Computed values

B3Ir2 in P63/mmc
functional: DFT (r2SCAN)
density of states within about 0.4 eV of the Fermi energy: 0.227 states/eV per atom